| Compound | Symmetry | Theory | Result |
|---|---|---|---|
| Ba2GaTiSe5 | Cmc2_1 | r2SCAN+rVV10 | average partial charge on barium by Bader partitioning 1.44 e; average partial charge on gallium by Bader partitioning 1.05 e; average partial charge on titanium by Bader partitioning 1.60 e; average partial charge on selenium by Bader partitioning -1.11 e |
| Y2Pd4AlSn3 | P-4m2 | DFT (r2SCAN) | average partial charge on yttrium by Bader partitioning 1.76 e; average partial charge on palladium by Bader partitioning -1.27 e; average partial charge on aluminum by Bader partitioning 1.40 e; average partial charge on tin by Bader partitioning 0.05 e |
| Ba8IrAu2 | C2/m | DFT (r2SCAN) | average partial charge on barium by Bader partitioning 0.66 e; average partial charge on iridium by Bader partitioning -2.16 e; average partial charge on gold by Bader partitioning -1.55 e |
| yttrium oxyorthosilicate | P2_1/c | DFT (r2SCAN) | average partial charge on yttrium by Bader partitioning 2.28 e; average partial charge on silicon by Bader partitioning 3.31 e; average partial charge on oxygen by Bader partitioning -1.57 e |
| Li2PbHgF8 | C2/m | DFT (r2SCAN) | average partial charge on lithium by Bader partitioning 0.93 e; average partial charge on lead by Bader partitioning 2.51 e; average partial charge on mercury by Bader partitioning 1.33 e; average partial charge on fluorine by Bader partitioning -0.71 e |
| Zn3BeSe4 | I-42m | DFT (r2SCAN) | average partial charge on zinc by Bader partitioning 0.83 e; average partial charge on beryllium by Bader partitioning 1.64 e; average partial charge on selenium by Bader partitioning -1.03 e |
| Ba2In7Ga | P-4m2 | DFT (r2SCAN) | average partial charge on barium by Bader partitioning 1.27 e; average partial charge on indium by Bader partitioning -0.31 e; average partial charge on gallium by Bader partitioning -0.36 e |
| CrP | Pnma | DFT (r2SCAN) | average partial charge on chromium by Bader partitioning 1.01 e; average partial charge on phosphorus by Bader partitioning -1.01 e |
| MgV4O10 | P-1 | r2SCAN+U | average partial charge on magnesium by Bader partitioning 1.78 e; average partial charge on vanadium by Bader partitioning 2.23 e; average partial charge on oxygen by Bader partitioning -1.07 e |
| Zr4TiFe5 | P4/mmm | DFT (r2SCAN) | average partial charge on zirconium by Bader partitioning 1.21 e; average partial charge on titanium by Bader partitioning 1.16 e; average partial charge on iron by Bader partitioning -1.20 e |
| Y8Sb3Te4S | R-3m | r2SCAN+rVV10 | average partial charge on yttrium by Bader partitioning 1.68 e; average partial charge on antimony by Bader partitioning -1.90 e; average partial charge on tellurium by Bader partitioning -1.49 e; average partial charge on sulfur by Bader partitioning -1.82 e |
| thallium pentaphosphide | Pmc2_1 | DFT (r2SCAN) | average partial charge on thallium by Bader partitioning 0.54 e; average partial charge on phosphorus by Bader partitioning -0.11 e |